spinel MnFe₂O₄
functional: r²SCAN+U, quasi-harmonic to first order
mean linear thermal expansion at 300 K by r2SCAN+U: 6.4 10⁻⁶/K
mean linear thermal expansion from 300 to 1000 K by r2SCAN+U: 7.8 10⁻⁶/K
mean Grüneisen parameter at 300 K by r2SCAN+U: 1.10
thermal pressure coefficient at 300 K by r2SCAN+U: 3.21 MPa/K
thermal expansion along a at 300 K by r2SCAN+U: 6.4 10⁻⁶/K
thermal expansion along b at 300 K by r2SCAN+U: 6.4 10⁻⁶/K
measured: linear thermal expansion coefficient = 12.5 10⁻⁶/K (spinel, listed for 800 °C), linear thermal expansion coefficient = 12.5 10⁻⁶/K (spinel, mean value)

Ni2GeO4 in Fd-3m
functional: r²SCAN+U, quasi-harmonic to first order
mean linear thermal expansion at 300 K by r2SCAN+U: 6.0 10⁻⁶/K
mean linear thermal expansion from 300 to 1000 K by r2SCAN+U: 7.5 10⁻⁶/K
mean Grüneisen parameter at 300 K by r2SCAN+U: 1.18
thermal pressure coefficient at 300 K by r2SCAN+U: 3.63 MPa/K

PbVO3 in P4mm
functional: r²SCAN+U, quasi-harmonic to first order
mean linear thermal expansion at 300 K by r2SCAN+U: 10.2 10⁻⁶/K
mean Grüneisen parameter at 300 K by r2SCAN+U: 0.57
thermal pressure coefficient at 300 K by r2SCAN+U: 1.38 MPa/K
thermal expansion along a at 300 K by r2SCAN+U: 5.6 10⁻⁶/K
thermal expansion along b at 300 K by r2SCAN+U: 5.6 10⁻⁶/K
thermal expansion along c at 300 K by r2SCAN+U: 19.3 10⁻⁶/K

monoclinic VO₂ in No. 5
functional: r²SCAN+U, quasi-harmonic to first order
mean linear thermal expansion at 300 K by r2SCAN+U: 1.2 10⁻⁶/K
mean linear thermal expansion from 300 to 1000 K by r2SCAN+U: 1.7 10⁻⁶/K
mean Grüneisen parameter at 300 K by r2SCAN+U: 0.52
thermal pressure coefficient at 300 K by r2SCAN+U: 1.43 MPa/K
measured: VO2 (monoclinic, low-temperature, P21/c): linear thermal expansion coefficient = 6.4 10⁻⁶/K (290 to 335 K, average over directions)